First-principles data

gas-phase reaction GeH3I → GeH3 + I by r2SCAN-D4//PBE0-D3(BJ) => enthalpy of bond dissociation at 298 K 268.0 kJ mol⁻¹
gas-phase reaction CoCp(C4H6) → CoCp + butadiene, C4H6: butadiene by PBE0-D3(BJ) (remark: not checked against measurements) => enthalpy of bond dissociation at 298 K 230.1 kJ mol⁻¹, reaction entropy change at 298 K, 1 bar 195 J/(mol K)
the gas-phase reaction Ta(NEt)(NEtMe)3 → Ta(NEt)(NEtMe)2 + NEtMe by PBE0-D3(BJ) (remark: not checked against measurements) => enthalpy of bond dissociation at 298 K 368.1 kJ mol⁻¹, reaction entropy change at 298 K, 1 bar 216 J/(mol K)
gas-phase reaction AsMe2(OMe) → AsMe2 + OMe by CCSD(T)//PBE0-D3(BJ) (remark: not checked against measurements) => enthalpy of bond dissociation at 298 K 302.2 kJ mol⁻¹
gas-phase reaction Hf(NEt2)(OMe)3 → Hf(OMe)3 + NEt2 by PBE0-D3(BJ) (remark: not checked against measurements) => enthalpy of bond dissociation at 298 K 354.3 kJ mol⁻¹, reaction entropy change at 298 K, 1 bar 213 J/(mol K)
the gas-phase reaction ZrCl3(OtBu) → ZrCl3 + OtBu by PBE0-D3(BJ) (remark: not checked against measurements) => enthalpy of bond dissociation at 298 K 484.4 kJ mol⁻¹, reaction entropy change at 298 K, 1 bar 172 J/(mol K)
gas-phase reaction MoF2Cl3 → MoF2Cl2 + Cl by PBE0-D3(BJ) => enthalpy of bond dissociation at 298 K 225.7 kJ mol⁻¹, reaction entropy change at 298 K, 1 bar 149 J/(mol K)
gas-phase reaction YCp3(PH3) → YCp3 + PH3 by ωB97M-V//PBE0-D3(BJ) (remark: not checked against measurements) => enthalpy of bond dissociation at 298 K 46.0 kJ mol⁻¹, Gibbs free energy of reaction at 298 K and 1 bar 3 kJ mol⁻¹, Gibbs free energy of reaction at 500 K and 1 bar -27 kJ mol⁻¹, Gibbs free energy of reaction at 700 K and 1 bar -56 kJ mol⁻¹